Computed values

In<sub>2</sub>Si (space group I4/mcm, No. 140) by HSE06 → D(E) averaged from about 0.2 eV below to about 0.2 eV above E<sub>F</sub> 0.394 states/eV per atom